First-principles data

r²SCAN+rVV10 gives the band of the skeletal bend at C bonded to O and Ru (mixed with the skeletal bend at Ru bonded to six C and O; the highest in wavenumber of 3 such; 2 modes per cell) at the reacting site after the step Ru(chd)(CO)3 → Ru(chd)(CO)2* + CO (chd = 1,3-cyclohexadiene) on (101)-oriented alpha-cristobalite SiO2 with 4.9 Q3 Si-OH surface sites per nm² (computational cell 1.6 nm² in area) (remark: such values missed their lab check in r2SCAN+rVV10; the product may have lower forms) a harmonic freq. (intensity-weighted avg.) of 577 cm⁻¹ and an ω_harm (D in place of H) of 561 cm⁻¹. rev-vdW-DF2 predicts that the band of the rock of BH2 bonded to B (mixed with the wag of H bonded to two B; one mode per cell) at the reacting site after the step Si-H* + B2H6 → Si-B2H5* + H2 on Si(100)-(2×1), with one H on each dimer atom (1.2 nm² cell) (remark: the product may have lower forms) has a ν̃_harm of 871 cm⁻¹. rev-vdW-DF2 gives the band of the N-H stretch of hydrogen-bonded NH2 bonded to Si (the lower in wavenumber of 2 such; one mode per cell) at the reacting site before the step N-H* + N-Hf(NH2)3* → (N)2Hf(NH2)2* + NH3 (earlier: HfCl4 binds at N-H and loses Cl as HCl, then NH3 replaces the grafted group's Cl with NH2, releasing HCl (three times)) on β-Si3N4(0001) (NH2: 6.0 nm⁻², NH: 6.0 nm⁻²) (computational cell 1.5 nm² in area) (remark: such values missed their lab check in r2SCAN+rVV10) a ν̃_harm of 3114 cm⁻¹. DFT (r2SCAN) gives the N-H pair (N_S–H_i) in 2H-WS2 (space group No. 194) (2H polytype, at the measured lattice, charge 0, C3v symmetry, local vibrational mode: the 3rd highest of 4) a ν_harm of 628 cm⁻¹, a wavenumber ν̃ in the harmonic approximation for ²H on the defect's H site of 608 cm⁻¹ and a harmonic frequency ω with nitrogen-15 substituted for the defect's nitrogen-14 atom of 610 cm⁻¹. HSE06 at r²SCAN's lattice predicts that the Ga-H pair (Ga_Al–H_i) in theta-Al2O3 (charge -1, C1 symmetry, local vibrational mode: the highest of 3, an asymmetric Al-H-Al stretch) has a ν_harm of 2039 cm⁻¹. RPBE at r²SCAN's lattice predicts that the vacancy-H pair (V_S–H_i) in zinc-blende ZnS (space group No. 216) (charge +1, C2v symmetry, local vibrational mode: the highest of 3, an asymmetric Zn-H-Zn stretch) (remark: rough, as the stretch pulls hard on its neighbours) has a harmonic mode frequency ω (64-site supercell, Brillouin zone sampled at one point) of 1158 cm⁻¹. rev-vdW-DF2 gives the band of the bend of OH bonded to two Zn (the higher in wavenumber of 2 such; one mode per cell) at the reacting site after the step O-MoO2Cl* + H2O → O-MoO2(OH)* + HCl (earlier: MoO2Cl2 binds at O-H and loses Cl as HCl) on amorphous InGaZnO4 surface model (OH coverage = 6.9 nm⁻²) (computational cell 1.2 nm² in area) (remark: such values missed their lab check in r2SCAN+rVV10; one small patch, and a learned potential made the glass; the product may have lower forms) a ν̃_harm of 983 cm⁻¹. RPBE at r²SCAN's lattice predicts that the N-Zn pair (N_O–Zn_Sn) in rutile SnO2 (space group No. 136) (charge +3, C1 symmetry, local vibrational mode: the 2nd highest of 3, an asymmetric O-N-O stretch) (remark: its lab check passed, but had no case like this) has a ν_harm of 1124 cm⁻¹.